{"compound": "fergusonite lutetium niobate", "space_group": "C2/c", "system": "(010) surface plane, slab thickness = 10.8 Å", "method": "PET-OMat-S+D3(BJ) (machine-learned potential)", "specific surface energy [J/m^2]": 1.5}
{"compound": "La3Zn2Sn2", "space_group": "Immm", "system": "(010) surface, 9.0 Å film", "method": "WC", "remark": "doubtful: it includes the strain energy of another functional's geometry", "specific surface energy [J/m^2]": 1.2}
{"compound": "Zn2Al3", "space_group": "P-3m1", "system": "(0001) surface, 11.5 Å film", "method": "PBEsol", "specific surface energy [J/m^2]": 0.8}
{"compound": "CoAuCuSn3", "space_group": "P-3m1", "system": "(10-10) surface, 10.6 Å film", "method": "r²SCAN+rVV10", "specific surface energy [J/m^2]": 1.2}
{"compound": "Y6AlSb2", "space_group": "P-62m", "system": "(10-10) surface plane, slab thickness = 14.1 Å", "method": "r2SCAN", "specific surface energy [J/m^2]": 0.9}
{"compound": "Ti5Sn", "space_group": "Cmmm", "system": "(100) surface plane, slab thickness = 8.0 Å", "method": "PET-OMat-S (machine-learned potential)", "specific surface energy [J/m^2]": 1.5}
{"compound": "Rb3Cd2Cl7", "space_group": "I4/mmm", "system": "(001) surface, 13.1 Å film", "method": "PBEsol", "specific surface energy [J/m^2]": 0.1}
{"compound": "AuAg3", "space_group": "C2/m", "system": "(010) surface, 5.7 Å film", "method": "r2SCAN", "specific surface energy [J/m^2]": 1.1}
{"compound": "TaIr", "space_group": "I41/amd", "system": "(101) surface plane, slab thickness = 10.6 Å", "method": "LDA", "remark": "doubtful: it includes the strain energy of another functional's geometry", "specific surface energy [J/m^2]": 3.5}
{"compound": "Li2UBr6", "space_group": "C2/m", "system": "(110) surface plane, slab thickness = 11.4 Å", "method": "r²SCAN+SOC", "remark": "doubtful: it includes the strain energy of another functional's geometry", "specific surface energy [J/m^2]": 0.0}
{"compound": "PdNi2B", "space_group": "Cmcm", "system": "(010) surface, 8.3 Å film", "method": "r²SCAN+rVV10", "specific surface energy [J/m^2]": 2.3}
{"compound": "ZrAg2In", "space_group": "Fm-3m", "system": "(110) surface, 4.7 Å film", "method": "LDA", "remark": "doubtful: it includes the strain energy of another functional's geometry", "specific surface energy [J/m^2]": 1.3}
{"compound": "Ir3Rh", "space_group": "Pm-3m", "system": "(111) surface, 13.2 Å film", "method": "PET-MAD-S 1.6 (machine-learned potential)", "specific surface energy [J/m^2]": 2.4}
{"compound": "Ru2Al3", "space_group": "I4/mmm", "system": "(101) surface, 6.0 Å film", "method": "r2SCAN", "specific surface energy [J/m^2]": 2.7}
{"compound": "Zn6S5Se", "space_group": "C2", "system": "(100) surface plane, slab thickness = 5.7 Å", "method": "HSE06", "specific surface energy [J/m^2]": 0.5}
{"compound": "Sc4SbBi3", "space_group": "P2/c", "system": "(110) surface plane, slab thickness = 10.6 Å", "method": "PBEsol", "specific surface energy [J/m^2]": 0.9}
{"compound": "Sc3Mo4", "space_group": "I4/mmm", "system": "(101) surface plane, slab thickness = 9.4 Å", "method": "PET-OMAD-S (machine-learned potential)", "specific surface energy [J/m^2]": 2.1}
{"compound": "MgPbSnSe3", "space_group": "P3m1", "system": "(11-20) surface plane, slab thickness = 4.1 Å", "method": "r2SCAN", "specific surface energy [J/m^2]": 0.2}
{"compound": "Cr (chromium metal)", "space_group": "Im-3m", "system": "(311) surface plane, slab thickness = 3.8 Å", "method": "PBEsol", "remark": "doubtful", "specific surface energy [J/m^2]": 3.6, "observed": "Cr (Im-3m): mean surface energy 2.3 J/m² (at the melting point)"}
{"compound": "WN (tungsten mononitride)", "space_group": "Pm-3m", "system": "(110) surface plane, slab thickness = 6.7 Å", "method": "rMS-RPBEl", "remark": "doubtful: it includes the strain energy of another functional's geometry", "specific surface energy [J/m^2]": 3.4}
{"compound": "ZrNbNiP", "space_group": "P21/m", "system": "(010) surface plane, slab thickness = 7.1 Å", "method": "PBEsol", "specific surface energy [J/m^2]": 2.5}
{"compound": "MgZrPtPd", "space_group": "F-43m", "system": "(110) surface plane, slab thickness = 13.7 Å", "method": "r2SCAN", "specific surface energy [J/m^2]": 1.4}
{"compound": "Ca4PbTe5", "space_group": "I4/mmm", "system": "(100) surface plane, slab thickness = 9.0 Å", "method": "PET-MAD-S 1.6 (machine-learned potential)", "specific surface energy [J/m^2]": 0.6}
{"compound": "HfRu2Si2", "space_group": "I4/mmm", "system": "(100) surface plane, slab thickness = 8.1 Å", "method": "HSE06", "remark": "doubtful: it includes the strain energy of another functional's geometry", "specific surface energy [J/m^2]": 2.7}
{"compound": "Hf5N4", "space_group": "I4/m", "system": "(100) surface, 14.2 Å film", "method": "r²SCAN+D3(BJ)", "remark": "doubtful: it includes the strain energy of another functional's geometry", "specific surface energy [J/m^2]": 2.6}
{"compound": "Cd2HgTe3", "space_group": "Imm2", "system": "(010) surface plane, slab thickness = 20.7 Å", "method": "Stillinger-Weber (force field)", "specific surface energy [J/m^2]": 0.6}
{"compound": "In2AlSb3", "space_group": "Cmc21", "system": "(100) surface plane, slab thickness = 8.9 Å", "method": "PBEsol", "specific surface energy [J/m^2]": 0.5}
{"compound": "La3NTeSe", "space_group": "P21/m", "system": "(110) surface plane, slab thickness = 7.6 Å", "method": "PBEsol", "specific surface energy [J/m^2]": 0.7}
{"compound": "Mg2Sc6N", "space_group": "Fm-3m", "system": "(111) surface plane, slab thickness = 5.2 Å", "method": "HSE06", "remark": "doubtful: it includes the strain energy of another functional's geometry", "specific surface energy [J/m^2]": 1.2}
{"compound": "MgRuNiAl", "space_group": "F-43m", "system": "(110) surface plane, slab thickness = 4.2 Å", "method": "HSE12", "remark": "doubtful: it includes the strain energy of another functional's geometry", "specific surface energy [J/m^2]": 1.9}
{"compound": "Nb3Ru", "space_group": "Cmcm", "system": "(001) surface plane, slab thickness = 9.0 Å", "method": "SevenNet-0 (machine-learned potential)", "specific surface energy [J/m^2]": 2.1}
{"compound": "SrBe2N2", "space_group": "I4/mcm", "system": "(100) surface, 5.6 Å film", "method": "r2SCAN", "specific surface energy [J/m^2]": 2.1}